[PBEsol] Ca₃Nb₂O₈ (C2/m, #12): static dielectric constant = 9.3 [experiment: Ca3Nb2O8 (phase not stated): static permittivity 41 (ceramic, at 8.6 GHz)]